TaZrTe4 (P2/m, monoclinic) was studied in DFT (PBEsol) (remark: doubtful: it includes the strain energy of another functional's geometry), where its heat of formation equals -0.59 eV per atom. Ru2Ni2SnGeSi2 (Pm, monoclinic) was studied in DFT (PBE), where its average bond length from Ge to its 8 closest atoms equals 2.643 angstrom and its average bond length from Sn to its 8 closest atoms equals 2.688 angstrom. Within DFT (PBEsol), MoW3 (I4/mmm, tetragonal) (under +1% of biaxial strain in the (001) plane) is found to have a lattice constant a of 4.494 angstrom and a length of lattice vector c of 6.244 angstrom. Within DFT-LDA, the Sn3SeTe2 (10-10) surface (P-3m1, trigonal) (11.3 Å film) (remark: doubtful: the gap is so narrow that the bands may be crossed or inverted) is found to have a theoretical bandgap of 0.03 eV. Within PET-OMat-S (machine-learned potential), the point defect Va_Si^{0} in MoMn2Si (Fm-3m, cubic) (32-atom cell, from the pure elements) is found to have an energy of formation of 3.89 eV. The (100) surface of K2S3 (Cmc21) (14.3 Å film) was studied in revPBE (remark: doubtful: it includes the strain energy of another functional's geometry), where its E_surf equals 0.17 J/m^2. Within MACE-MPA-0+D3(BJ) (machine-learned potential), an ultrathin sheet of rhombohedral bismuth(III) selenide (R-3m, rhombohedral) (1 layer) is found to have a cleaving energy of 0.37 J/m^2. A (11-20) slab of lanthanum yttrium oxide (LaYO3) (P3m1, trigonal) (7.6 Å film) was studied in HSE06@PBE, where its electron affinity χ equals 1.07 eV.